Computed values

When TiGe2O6 (space group C222, No. 21) is calculated with MACE-MPA-0 (machine-learned potential) (remark: doubtful: the cell and its end members may not have kept one structure), the excess enthalpy over a mechanical mixture of P6222 TiO2 and P6222 GeO2 is -21.99 meV per atom.